Calculated properties

At the r2SCAN meta-GGA level, RbSrAlF$_{6}$ (space group Imma) shows a size of the Sr NMR quadrupolar coupling C$_{Q}$ of 59.3 MHz, a Sr NQR frequency ν$_{NQR}$ (highest line) of 9.51 MHz, an aluminum electric field gradient (V$_{zz}$) of 2.77 ×10²¹ V/m², a quadrupole asymmetry parameter for aluminum of 0.00, a size of the Al NMR quadrupolar coupling C$_{Q}$ of 9.83 MHz and an Al NQR frequency ν$_{NQR}$ (highest line) of 2.95 MHz. According to r2SCAN+rVV10, K$_{3}$Ce$_{3}$HfSe$_{8}$ (space group R$\bar{3}$m) has a size of the Hf NMR quadrupolar coupling C$_{Q}$ of 50.6 MHz and a Hf NQR frequency ν$_{NQR}$ (highest line) of 10.8 MHz. At the r2SCAN meta-GGA level, Ce2HfVN5 (space group Cmc21) shows a size of the V NMR quadrupolar coupling C$_{Q}$ of 5.61 MHz and a V NQR frequency ν$_{NQR}$ (highest line) of 1.12 MHz. According to r2SCAN+rVV10, Pb$_{2}$CdBr$_{6}$ (space group P$\bar{3}$) has a size of the Br NMR quadrupolar coupling C$_{Q}$ of 56.3 MHz and a Br NQR frequency ν$_{NQR}$ (highest line) of 29.9 MHz. According to r2SCAN meta-GGA, Sr$_{2}$Pd$_{3}$Ge$_{2}$ (space group C2/m) has a size of the Ge NMR quadrupolar coupling C$_{Q}$ of 27.0 MHz and a Ge NQR frequency ν$_{NQR}$ (highest line) of 4.45 MHz. At the r2SCAN meta-GGA level, LaGaOS$_{2}$ (space group Pca2$_{1}$) shows a size of the Ga NMR quadrupolar coupling C$_{Q}$ of 38.5 MHz, a Ga NQR frequency ν$_{NQR}$ (highest line) of 19.4 MHz, an oxygen electric field gradient (V$_{zz}$) of 0.36 ×10²¹ V/m², a quadrupole asymmetry parameter for oxygen of 0.54, a size of the O NMR quadrupolar coupling C$_{Q}$ of 0.224 MHz and an O NQR frequency ν$_{NQR}$ (highest line) of 0.064 MHz. According to r2SCAN meta-GGA, ordered Hf$_{0.5}$Zr$_{0.5}$Sn$_{2}$ (space group Amm2) has a size of the Zr NMR quadrupolar coupling C$_{Q}$ of 1.64 MHz and a Zr NQR frequency ν$_{NQR}$ (highest line) of 0.442 MHz. At the r2SCAN meta-GGA level, Hf$_{3}$Zr$_{3}$CuSb$_{2}$ (space group P$\bar{6}$2m) shows a size of the Zr NMR quadrupolar coupling C$_{Q}$ of 26.0 MHz, a Zr NQR frequency ν$_{NQR}$ (highest line) of 7.06 MHz, a copper electric field gradient (V$_{zz}$) of 0.17 ×10²¹ V/m², a quadrupole asymmetry parameter for copper of 0.00, a size of the Cu NMR quadrupolar coupling C$_{Q}$ of 0.901 MHz and a Cu NQR frequency ν$_{NQR}$ (highest line) of 0.450 MHz. According to r2SCAN meta-GGA, TiTa$_{2}$Sb (space group P4$_{2}$/mmc) has a size of the Ta NMR quadrupolar coupling C$_{Q}$ of 641 MHz, a Ta NQR frequency ν$_{NQR}$ (highest line) of 130 MHz, an antimony electric field gradient (V$_{zz}$) of -3.05 ×10²¹ V/m², a quadrupole asymmetry parameter for antimony of 0.77, a size of the Sb NMR quadrupolar coupling C$_{Q}$ of 40.0 MHz and a Sb NQR frequency ν$_{NQR}$ (highest line) of 11.0 MHz. According to r2SCAN meta-GGA, CrPd$_{9}$In$_{2}$ (space group P4/mmm) has a size of the In NMR quadrupolar coupling C$_{Q}$ of 4.91 MHz and an In NQR frequency ν$_{NQR}$ (highest line) of 0.818 MHz. According to r2SCAN meta-GGA, Ba$_{6}$Sr$_{8}$Ca (space group R$\bar{3}$) has a size of the Ca NMR quadrupolar coupling C$_{Q}$ of 0.269 MHz and a Ca NQR frequency ν$_{NQR}$ (highest line) of 0.058 MHz. At the r2SCAN meta-GGA level, Y$_{3}$Cu$_{4}$Ge$_{2}$Si$_{2}$ (space group Immm) shows a size of the Ge NMR quadrupolar coupling C$_{Q}$ of 35.6 MHz, a Ge NQR frequency ν$_{NQR}$ (highest line) of 5.72 MHz, a silicon electric field gradient (V$_{zz}$) of 1.94 ×10²¹ V/m² and a quadrupole asymmetry parameter for silicon of 0.29.